DFT results

r2SCAN gives Ni₆S₅ [Cmc2₁] a net magnetization of 0.00 Bohr magnetons per atom. r2SCAN predicts that Ag₂GeS₃ [Cmc2₁] has a net magnetization of 0.00 Bohr magnetons per atom. r²SCAN+rVV10 predicts that Cs8NiAu8I15Br8 [P1] (remark: the magnetic order is undecided) has a net magnetization of 0.04 Bohr magnetons per atom. r²SCAN+rVV10 predicts that GeNbTe₆ [C2/m] has a net magnetization of 0.00 Bohr magnetons per atom. HSE06+D3 predicts that LiInTe2 [I-42d] has a net magnetization of 0.00 Bohr magnetons per atom. r2SCAN predicts that Ga₂Hf₃Ta [Fmm2] has a net magnetization of 0.00 Bohr magnetons per atom. r2SCAN predicts that alpha-magnesium orthogermanate has a net magnetization of 0.00 Bohr magnetons per atom. r²SCAN+U gives GeVO4 [Cmmm] a net magnetization of 0.00 Bohr magnetons per atom.